Calculated properties

* gallium mononitride, point defect Pt_i, charge +3, spin 1/2, about C1 symmetry, nucleus: N with 4 Ga at 1.98 to 2.03 Å and 1 Pt at 2.37 Å, 2.37 Å from the atom with the most spin: HSE06 (remark: this charge is never the stable one) isotropic part of the nitrogen-14 hyperfine tensor 39.9 MHz, dipolar hyperfine coupling T of ¹⁴N (A∥ = A_iso + 2T) 7.91 MHz, ¹⁴N nuclear quadrupole coupling constant 1.12 MHz, EFG asymmetry parameter η 0.62, integrated spin magnetization in the atom's Voronoi volume 0.159 electrons, s-orbital spin population in the atom's PAW sphere 0.015 electrons
* wurtzite AlN [P63mc], Sb on N's site, charge +2, spin 1, about Cs symmetry, nucleus: N with 4 Al at 1.87 to 1.91 Å, 2.99 Å from the atom with the most spin, mean of 2 alike: PBEsol on HSE06 geometries isotropic part of the nitrogen-14 hyperfine tensor 7.64 MHz, dipolar hyperfine coupling T of ¹⁴N (A∥ = A_iso + 2T) 2.98 MHz, ¹⁴N nuclear quadrupole coupling constant -0.39 MHz, integrated spin magnetization in the atom's Voronoi volume 0.121 electrons
* β-trisilicon tetranitride, Mg_Si-Ge_Si associate, charge -1, spin 1/2, about Cs symmetry, nucleus: N with 1 Si at 1.73 Å, 1 Ge at 1.82 Å and 1 Mg at 2.00 Å, with the most spin: r²SCAN on HSE06 geometries (remark: in a test radical the isotropic part was over 25% off the all-electron value) isotropic part of the nitrogen-14 hyperfine tensor 46.1 MHz, dipolar hyperfine coupling T of ¹⁴N (A∥ = A_iso + 2T) 35.4 MHz
* boron nitride [F-43m], point defect B_N, charge +1, spin 1/2, about Cs symmetry, nucleus: N with 4 B at 1.52 to 1.58 Å, 2.64 Å from the atom with the most spin, mean of 2 alike: HSE06 (remark: the ground state is unsure) isotropic part of the nitrogen-14 hyperfine tensor 3.89 MHz, dipolar hyperfine coupling T of ¹⁴N (A∥ = A_iso + 2T) 2.57 MHz, integrated spin magnetization in the atom's Voronoi volume 0.036 electrons, s-orbital spin population in the atom's PAW sphere 0.002 electrons, net p-electron spin within the atom's projector augmented-wave sphere 0.026 electrons
* monoclinic zirconium oxide [P21/c], N_O-Ga_Zr associate, charge -1, spin 1/2, on the O site with 3 Zr at a mean 2.09 Å, about C1 symmetry, nucleus: N with 1 Ga at 1.98 Å and 2 Zr at 2.20 to 2.21 Å, part of the defect and with the most spin: r²SCAN on HSE06 geometries (remark: this charge is never the stable one; in a test radical the isotropic part was over 25% off the all-electron value) isotropic part of the nitrogen-14 hyperfine tensor 48.1 MHz, dipolar hyperfine coupling T of ¹⁴N (A∥ = A_iso + 2T) 38.1 MHz